* BaTiO3 (010) [Amm2] on a Bi2MgO6 (110) [P42/mnm] substrate: r2SCAN+rVV10 work of separation 1.51 J/m², shortest distance across 2.10 Å, interface dipole -1.47 eV
* Fm-3m Co2MnSi(110) on Fm-3m K2Se(110): r2SCAN+rVV10 (remark: this method failed a lab check: work of separation) work of separation 0.90 J/m²
* Re(0001) on PtSi(210) (MnP structure): r2SCAN+rVV10 work of separation 3.55 J/m², work of adhesion (at most twice the metal's surface energy) 3.55 J/m², contact angle 84 degrees, spacing 1.87 Å
* Amm2 BaTiO3(100) on I-42d MgGeAs2(100): r2SCAN+rVV10 work of separation 1.36 J/m², shortest distance across 1.80 Å, interface dipole 0.03 eV
* P3221 CaIr2P2(10-10) on F-43m CdTe(110): r2SCAN+rVV10 work of separation 1.03 J/m², shortest distance across 2.63 Å, interface dipole -0.76 eV
* In (001) [I4/mmm] on a MoB (001) [I41/amd] substrate: r2SCAN+rVV10 work of separation 1.95 J/m², shortest distance across 2.38 Å, contact potential -0.59 eV
* R-3m As(0001) on P63/mmc Ti2AlC(0001): r2SCAN+rVV10 work of separation 2.36 J/m², shortest distance across 2.49 Å, contact potential -0.52 eV
* LiGa (111) [Fd-3m] on a WSe2 (0001) [P63/mmc] substrate: r2SCAN+rVV10 (remark: this method failed a lab check: work of separation) work of separation 0.46 J/m²
* Pb (111) in contact with Ta-terminated ε-Fe2N-structured Ta2N (0001): r2SCAN+rVV10 work of separation 2.52 J/m², work of adhesion (at most twice the metal's surface energy) 0.93 J/m², contact angle 0 degrees, spacing 2.45 Å
* Mo2GaC (0001) [P63/mmc] on an AlGaAs2 (112) [P-4m2] [zincblende (110)] substrate: r2SCAN+rVV10 (remark: this method failed a lab check: work of separation) work of separation 2.99 J/m²
* FeAl3Si2 (110) [Pbcn] on a PbTiO3 (100) [P4mm] substrate: r2SCAN+rVV10 (remark: this method failed a lab check: work of separation) work of separation 1.72 J/m²
* Ti (10-11) [P63/mmc] on a NbIr3 (100) [Pm-3m] substrate: r2SCAN+rVV10 work of separation 6.79 J/m², shortest distance across 2.45 Å, contact potential -0.86 eV
* Ti3InN (100) [Pm-3m] on an IrO2 (110) [P42/mnm] substrate: r2SCAN+rVV10 work of separation 5.02 J/m², shortest distance across 1.87 Å, contact potential -2.40 eV
* ZrAl3 (101) [I4/mmm] on a ZrO2 (110) [Fm-3m] substrate: r2SCAN+rVV10 (remark: this method failed a lab check: work of separation) work of separation 1.60 J/m²
* InGaSb2 (100) [P-4m2] [zincblende (110)] on a GeF2 (011) [P212121] substrate: r2SCAN+rVV10 work of separation 0.23 J/m², shortest distance across 2.38 Å, interface dipole -0.04 eV
* Ag(001) on BaO-ended BaTiO3(001) (cubic perovskite structure): r2SCAN+rVV10 (remark: this method failed a lab check: a work of adhesion's change between two substrates) work of separation 0.54 J/m², work of adhesion (at most twice the metal's surface energy) 0.54 J/m², contact angle 126 degrees